BEEF-vdW predicts that Ge3Cl8 (space group P2_1/c) (remark: doubtful: it includes the strain energy of another functional's geometry) has a formation energy of -0.82 eV per atom.
r2SCAN gives PdAl4Si (space group I4_1/amd) a formation energy of -0.34 eV per atom.
WC gives MoPO4F (space group C2/c) (remark: doubtful: it includes the strain energy of another functional's geometry) a formation energy of -2.13 eV per atom.
MACE-MPA-0 (machine-learned potential) predicts that NbB3 (space group C2/c) has a formation energy of -0.52 eV per atom.
HSE06 predicts that Ta6TiC7 (space group R-3m) has a formation energy of -0.80 eV per atom.
PBEsol gives Cs2TaBr6 (space group Fm-3m) a formation energy of -1.49 eV per atom.
HSE06 predicts that Ni2Sn (space group P6_3/mmc) (remark: doubtful: it includes the strain energy of another functional's geometry) has a formation energy of -0.20 eV per atom.
PET-OMat-S (machine-learned potential) gives Fe5CoPd4 (space group Pmmm) a formation energy of -0.03 eV per atom.
r2SCAN+D3(BJ) predicts that a sheet of InSe3 (space group P1) (1L nanosheet) has a formation energy of -0.28 eV per atom.
r2SCAN gives W7Ni6 (space group R-3m) a formation energy of 0.03 eV per atom.
HSE06 predicts that thorium disilicide (space group P6/mmm) (remark: doubtful: it includes the strain energy of another functional's geometry) has a formation energy of -0.65 eV per atom. In experiments on ThSi2 (P6/mmm), the formation enthalpy is -174.1 kJ/mol (hexagonal, 298 K).
rev-vdW-DF2 gives PbBi2Te2Se2 (space group P2/m) a formation energy of -0.33 eV per atom.